First-principles data

r²SCAN run on amorphous mixed oxide of indium, gallium and zinc in the atomic proportions 2:1:3, O atom (bonded to 3 In and 1 Zn; 3.64 Å from the defect) at an O vacancy (charge +2; the missing O was bonded to 3 In and 1 Zn; nearest metals In at 2.2 Å, Zn at 2.4 Å, In at 2.4 Å, In at 2.5 Å and Zn at 2.8 Å) (remark: not checked against measurements; a learned potential made the glass; without the cell's charged background, about 0.2 eV higher per unit of positive charge; with the core hole its sign may differ) finished: initial-state O 1s core-level binding energy shift relative to the O average in the defect-free film = 0.36 eV, initial-state O 1s core-level binding energy shift relative to the same atom in the defect-free structure = 0.07 eV
ωB97M-V//ωB97X-D3(BJ) run on pre-reaction complex of the gas-phase protolysis InCl₂F + HF → InClF₂ + HCl, singlet spin state (remark: not checked against measurements) finished: enthalpy relative to the separated reactants at 298 K = -42.5 kJ/mol
HSE06-D3(BJ)//r2SCAN+rVV10 run on Si₀.₅Ge₀.₅(100) surface with every dimer capped by OH at Si and H at Ge, on alternating sides of the row, reaction O-H* + Si2Cl6 → O-Si(SiCl3)Cl2* + HCl (first ligand exchange; SiCl3 = trichlorosilyl), periodic surface cell, 1.22 nm² (remark: not checked against measurements; one random arrangement of the alloy) finished: reactant adsorption energy (negative if bound) = -0.71 eV, energy of the separated products relative to the separated reactants = -0.78 eV, reaction energy at the most stable site found, from separated reactants to separated products = -0.86 eV, reaction energy from separated reactants to adsorbed products, before desorption = -1.06 eV, product desorption energy = 0.28 eV
HSE run on Si (silicon), chlorine interstitial next to selenium on a lattice site, charge 0, spin 1/2, about Cs symmetry, nucleus: Cl with 1 Si at 2.06 Å, part of the defect, 3.03 Å from the atom with the most spin (remark: probably depends on the cell's size; sensitive to the k-mesh; rough, as it's sensitive to the k-mesh; the isotropic part lacks core polarization; in a test radical the isotropic part was over 25% off the all-electron value) finished: smallest-magnitude principal component of A(³⁵Cl) = 9.13 MHz, intermediate-magnitude principal value of the ³⁵Cl hyperfine tensor = 9.29 MHz, largest-magnitude principal value of the ³⁵Cl hyperfine tensor = 12.3 MHz
LDA run on vacancy-compensated Y-doped HfO₂ in the antipolar Pbca structure, 6.25% Y on cation sites, 1.56% V_O on O sites, epitaxially strained to the (111) plane of the polar phase at -3% biaxial strain, in its own lowest-energy orientation, single Hf₃₀Y₂O₆₃ SQS (remark: not checked against measurements) finished: energy difference from the polar Pca2_1 film, E − E_film(Pca2_1) = -11.7 meV per formula unit
DD-PBE0 + transition-state theory with r2SCAN prefactors run on amorphous gallium zinc oxide (Ga:Zn = 1:2 in atomic ratio) with interstitial fluorine, site average (remark: a learned potential made the glass; not checked against measurements; a lower hop is often missed; one hop doesn't show how mobile it is) finished: log10 of the lowest-barrier hop rate per second, charge -1, F moving to another site, at 100 °C = 1.2, log10 of the lowest-barrier hop rate per second, charge -1, F moving to another site, at 250 °C = 4.6, log10 of the lowest-barrier hop rate per second, charge -1, F moving to another site, at 400 °C = 6.5
PBEsol on rescaled r2SCAN geometries run on hexagonal Re (rhenium) [P6₃/mmc, #194], N bound to a monovacancy, vacancies in thermal equilibrium, N₂ partial pressure of 1 bar, neglecting compound formation (remark: not checked against measurements) finished: common logarithm of the equilibrium N-to-host atom ratio in solid solution at 100 °C = -37.0, common logarithm of the equilibrium N-to-host atom ratio in solid solution at 400 °C = -22.2, common logarithm of the equilibrium N-to-host atom ratio in solid solution at 800 °C = -15.3
HSE06 ΔSCF on r2SCAN geometries run on amorphous In-Zn oxide (In:Zn = 5:1), In atom (neighbours O at 2.07, 2.09, 2.09 and 2.12 Å; nearest metal In at 3.21 Å; 2.21 Å from the defect) at an O vacancy (charge +2; the missing O was bonded to 3 In; nearest metals In at 2.2 Å, In at 2.4 Å, In at 2.7 Å, Zn at 2.9 Å and In at 3.4 Å) (remark: not checked against measurements; a learned potential made the glass; without the cell's charged background, about 0.2 eV higher per unit of positive charge) finished: In 3d core-level shift (CLS) from the mean In binding energy in the pristine film = 0.90 eV
PBEsol + Landauer transport run on interstitial oxygen at the asymmetric 35.4° Σ27 grain boundary (1 4̄ 1)/(1̄1 4̄ 5) in face-centred cubic iridium, site ranked 40 of 123 by stability with a machine-learned interatomic potential (1 = most stable), 1.06 solute atoms/nm² (remark: the same calculation in r2SCAN missed its lab check on pure metals' clean boundaries; the solute changed the boundary's structure) finished: ΔRA relative to the clean boundary = 0.029 fΩ m², specific resistance (resistance × area) = 0.640 fΩ m², average reflection probability R for electrons incident from the (1 4̄ 1) grain = 57.1 %, average reflection probability R for electrons incident from the (1̄1 4̄ 5) grain = 56.4 %, Landauer G/A = 0.8872 ×10¹⁵ S/m²
LDA run on O-deficient, La-doped monoclinic Hf₀.₂₅Zr₀.₇₅O₂ (P21/c), 6.25% of cation sites holding La and 1.56% of O sites empty for charge neutrality, zero pressure, one Zr₂₃Hf₇La₂O₆₃ SQS finished: one third of the trace of the static dielectric tensor at fixed strain = 19.7, smallest principal component of the clamped static dielectric tensor = 16.3, ε2^S (static, ε1^S ≤ ε2^S ≤ ε3^S, principal values) = 20.6, largest eigenvalue of the static dielectric tensor at fixed strain = 22.1
HSE run on monoclinic hafnium oxide, scandium replacing hafnium next to magnesium replacing hafnium, charge 0, spin 1/2, about C1 symmetry, nucleus: O with 3 Hf at 2.05 to 2.12 Å, 3.26 Å from the atom with the most spin finished: smallest-magnitude principal value of the ¹⁷O hyperfine tensor = -0.93 MHz, oxygen-17 hyperfine interaction tensor eigenvalue with the middle absolute value = -1.07 MHz, largest-magnitude principal value of the ¹⁷O hyperfine tensor = -28.4 MHz, core spin-polarisation contribution to A_iso(¹⁷O) = 7.60 MHz
PBEsol ΔSCF on r2SCAN+rVV10 geometries run on (101) surface of α-cristobalite SiO₂ with a single-silanol density of 4.9 nm⁻², C atom (in C7H5O2Ru; bonded to H, 2 C and Ru; one of 5 alike) of the adsorbed product of the step O-H* + RuCpEt(CO)2 → O-Ru(C5H5)(CO)2* + C2H6, surface concentration Γ = 0.61 nm⁻² (remark: not checked against measurements; the product may have lower forms) finished: core-level C 1s binding-energy shift (relative to C bonded to H, 2 C and Ru in gaseous RuCpEt(CO)2) = 0.54 eV
rev-vdW-DF2 run on hydroxylated (11̄02) face of α-Al₂O₃ with 4.1 singly coordinated and 4.1 multiply coordinated OH groups per nm², band of the bend of OH bonded to three Al (the higher in wavenumber of 2 such; 3 modes per cell) at the reacting site before the step O-H* + SiMe3(NMe2) → O-SiMe3* + HNMe2, supercell cross-section 1.2 nm² (remark: not checked against measurements) finished: IR intensity per cell from the dynamic dipole normal to the surface = 5.0 km/mol
r²SCAN run on amorphous In-Ga-O with In:Ga = 1:2, Ga atom (bonded to 4 O; 2.60 Å from the defect) at interstitial H (charge +1; as a hydroxyl; nearest metals Ga at 2.6 Å, Ga at 2.6 Å, Ga at 2.7 Å, Ga at 3.1 Å and In at 3.3 Å) (remark: not checked against measurements; a learned potential made the glass; includes a lasting rearrangement of the glass; without the cell's charged background, about 0.2 eV higher per unit of positive charge; with the core hole its sign may differ) finished: initial-state Ga 1s core-level binding energy shift relative to the Ga average in the defect-free film = 0.39 eV, initial-state Ga 1s core-level binding energy shift relative to the same atom in the defect-free structure = 0.24 eV
r2SCAN+rVV10 run on HfS2 (P-3m1) with Nb on 2.08% of the Hf sites (3.1×10²⁰ cm⁻³), bulk layered crystal, periodic array of neutral dopants, at the undoped r2SCAN+rVV10 lattice, a competing form, site symmetry -3m (remark: not checked against measurements) finished: energy relative to the preferred form with site symmetry 2/m = 0.040 eV, avg. NN bond length at the Nb atom = 2.510 Å, off-site displacement of the niobium atom = 0.00 Å, supercell magnetic moment per dopant atom = 1 Bohr magnetons
HSE06 ΔSCF on r2SCAN+rVV10 geometries run on pristine β-Ga₂O₃(010), surface Ga atom (bonded to 3 O, and to Cl of the adsorbate; 0.1 Å below the adsorbate-free surface's top heavy atom; Ga-O 1.80 to 1.88 Å, Ga-adsorbate Cl 2.27 Å) beside reacted SiHCl3 (split into Cl2HSi (on Ga and O) and Cl (on Ga)), surface concentration Γ = 0.73 nm⁻² (remark: its lab check passed, but had no case like this; the surface is metastable, as it has a lower form; other products may be lower) finished: Ga 2p3/2 core-level shift with respect to the substrate line = 0.98 eV
HSE06 on r2SCAN geometries run on amorphous Ga-Zn-O with Ga:Zn = 1:1, Zn atom (bonded to 4 O; 3.83 Å from the defect) at an O vacancy (charge 0; the missing O was bonded to 2 Ga and 1 Zn; nearest metals Ga at 1.5 Å, Ga at 1.7 Å, Ga at 3.5 Å, Ga at 3.6 Å and Zn at 3.6 Å) (remark: such values missed their lab check; a learned potential made the glass; includes a lasting rearrangement of the glass) finished: zinc-67 quadrupolar coupling C_Q = 18.8 MHz
HSE06-D3(BJ)//r2SCAN+rVV10 run on (100) HfF₄ with one additional HfF₄ unit, reaction Hf(HCOO)* + F* + HCOOH(g) → Hf(HCOO)2* + HF(g) at the added Hf atom (originally bonded to 6 F), 1.52 nm^2 surface supercell (remark: not checked against measurements) finished: reaction energy of ligand uptake = -0.52 eV
ωB97X-D3(BJ) run on post-abstraction complex for VOCl₃ + SiCl₃ → VOCl₂ + SiCl₄ (gas phase), spin doublet finished: entropy minus the summed entropies of the isolated reactants, all at 1 bar and 298 K = -156.4 J/(mol K), r(V–Cl) for the extra bond linking the two reactants = 2.45 Å, Mayer bond order (MBO) of the additional V–Cl bond linking the reactants = 0.42, q_Hirshfeld (first reactant fragment) = -0.33 e, excess of spin-up over spin-down electrons on the first reactant's atoms = 0.98
HSE06 on r2SCAN geometries run on amorphous mixed oxide of indium, gallium and zinc in the atomic proportions 1:3:2, O atom (bonded to 1 Ga and 3 Zn; 2.56 Å from the defect) at interstitial H (charge -1; as a hydroxyl; nearest metals Zn at 2.4 Å, Zn at 2.4 Å, Zn at 2.4 Å, Ga at 2.6 Å and In at 2.7 Å) (remark: such values missed their lab check; a learned potential made the glass; metals trap two of the electrons, and in HSE06 such forms are almost never as stable as charge +1; includes a lasting rearrangement of the glass) finished: electric quadrupole coupling constant C_Q of the O-17 nucleus = -3.43 MHz
r2SCAN + T-matrix and Boltzmann transport run on 4H-silicon carbide, manganese replacing silicon, 4H, site Si_k, q = -1, 2S = 4, n_def = 1 × 10²⁰ cm⁻³, no phonon-carrier scattering, directional avg. (remark: this method missed its lab check on dopants that give free carriers; leaves out scattering by the defect's spin or reorientation; rough, as its electronic state depends on the k-points; sensitive to a small gap between the defect's levels) finished: lattice thermal conductivity κL at 300 K in the mass-only approximation for defect scattering = 288 W m-1 K-1
r2SCAN+rVV10 run on a bilayer of GaSe-type GaInS2 (S-Ga-In-S from the bottom) on HfSe2 in AbC BaaB stacking, sites lettered from the bottom, anions in capitals, strained to a common lattice (remark: not checked against measurements) finished: theoretical band gap = 0.9 eV
r²SCAN run on amorphous InGaZnO4, Ga atom (bonded to 5 O; to 4 O without the defect; 3.48 Å from the defect) at interstitial H (charge -1; as H on metal; nearest metals Zn at 1.6 Å, In at 1.9 Å, Zn at 2.5 Å, Ga at 3.5 Å and Ga at 3.5 Å) (remark: not checked against measurements; a learned potential made the glass; usually not the lowest form at this charge; without the cell's charged background, about 0.2 eV higher per unit of positive charge; with the core hole its sign may differ) finished: initial-state Ga 1s core-level binding energy shift relative to the Ga average in the defect-free film = -0.08 eV, initial-state Ga 1s core-level binding energy shift relative to the same atom in the defect-free structure = -0.13 eV
RPBE on rescaled PBEsol geometries run on cubic Ni (nickel) [Fm3̄m, #225], self-supporting film (orientation (110), thickness 1.1 nm), 9-layer slab at 300 K, current in the [11̄0] direction (remark: not checked against measurements) finished: ballistic conductance per width G/W at -0.2 eV relative to the Fermi level = 19.1 G₀/nm, ballistic conductance per width G/W at -0.1 eV relative to the Fermi level = 20.1 G₀/nm, ballistic conductance per width G/W at +0.1 eV relative to the Fermi level = 23.3 G₀/nm, ballistic conductance per width G/W at +0.2 eV relative to the Fermi level = 21.3 G₀/nm
GGA-PBEsol run on Se solute at the Σ9(114)[11̄0] STGB in bcc Mo, solute coverage of one atom per 0.84 nm² (remark: only its sign in r2SCAN was checked against measurements) finished: effect of solute on work of separation, per solute atom, Rice-Wang (positive = cohesion-enhancing, negative = embrittling), ground-state solute site on either fracture surface = -2.62 eV
r2SCAN ΔSCF on r2SCAN+rVV10 geometries run on bare Pt(111), surface Pt atom (bonded to 9 Pt, and to Al of the adsorbate; 0.1 Å above the adsorbate-free surface's top heavy atom; one of 3 alike) beside reacted AlMe3 (split into CH3Al (on Pt) and 2 × CH3 (on Pt)), coverage 0.94 per nm² (remark: its lab check passed, but had no case like this; other products may be lower) finished: Pt 4f7/2 binding energy (referenced to the Fermi level, calibrated to one measured line) = 71.11 eV, Pt 4f7/2 core-level shift with respect to the substrate line = 0.05 eV, initial-state contribution to the Pt 4f7/2 core-level shift relative to the substrate peak = -0.29 eV, relaxation contribution to the Pt 4f7/2 chemical shift with respect to the substrate peak = 0.34 eV
r2SCAN+rVV10 run on a-La₂O₃, reaction La-O + HBr → La-Br + H-O of one molecule with one La-O bond, at one 2.36 Å La–O bond chosen for a low-energy product, with the attacked La bonded to 6 O and the leaving O bonded to 3 La at 105° and 114° to the bond, in the product (remark: a learned potential made the glass; other bonds change too; the molecule falls apart with no barrier; the attacked bond doesn't fully break) finished: distance between the attacked La and the leaving O = 2.55 Å, d(La–Br) between the attacked atom and the Br from the molecule = 3.24 Å, d(Br_molecule–H_transferred) = 3.34 Å, distance d(O–H) between the leaving and transferred atoms = 1.01 Å
r2SCAN+rVV10 run on hydroxylated wurtzite ZnO(0001) surface with a bridging OH density of 5.6 nm⁻², reaction O-H* + O-Zn(OH)* → (O)2Zn* + H2O (condensation; following O-H* + ZnMe2 → O-ZnMe* + CH4 and then O-ZnMe* + H2O → O-Zn(OH)* + CH4; the grafted Zn is bonded to one O and one OH of the surface), periodic surface cell, 1.08 nm² (remark: the polar slab has an unscreened field) finished: ΔZPE‡ = 0.01 eV
rev-vdW-DF2 run on NH₂/NH-terminated β-Si₃N₄(101̄0) (4.5 NH₂ nm⁻², 4.5 NH nm⁻²), band of the antisymmetric N-C stretch of CH3 bonded to N (3 modes per cell) at the reacting site after the step N-H* + Hf(NMe2)4 → N-Hf(NMe2)3* + HNMe2, supercell cross-section 1.3 nm² (remark: not checked against measurements; the product may have lower forms) finished: IR intensity per cell from the dynamic dipole normal to the surface = 18 km/mol
HSE run on monoclinic zirconia [P2₁/c, #14], interstitial zirconium, overall spin moment 0 μB when the defect charge is +2, 1 μB when it is +1 (remark: a lower electronic state was found; such barriers missed their lab check, and real ones can be far lower) finished: classical barrier for electron capture at charge state +2 (configuration-coordinate diagram) = 0.13 eV, Marcus-theory energy barrier to electron capture, initial charge +2 = 0.11 eV
rev-vdW-DF2 run on solid In(C8H18PS2)3 (C8H18PS2 has SMILES CC(C)CP(=S)([S-])CC(C)C), molecular solid, space group: R3̄, formula units per primitive cell: 2 (remark: this method missed its lab check on differences between like compounds; melting and decomposition are ignored; this method overstates metal-organics' vapor pressures, on average over tenfold; this functional's sublimation energies depend on the pseudopotentials) finished: log₁₀(P_sat/Pa) at 25 °C = -16.2, log₁₀(P_sat/Pa) at 275 °C = 0.2, log₁₀(P_sat/Pa) at 325 °C = 1.8, log₁₀(P_sat/Pa) at 375 °C = 3.1, T_sub at a vapor pressure of 1 Torr = 610 K
HSE run on wurtzite AlN [P63mc], Ti on Al's site, charge -1, spin 1, about C3v symmetry, nucleus: Ti with 4 N at 2.07 to 2.22 Å, part of the defect and with the most spin (remark: not checked against measurements) finished: nuclear quadrupole coupling constant CQ of ⁴⁷Ti = 3.91 MHz, η_EFG = 0.00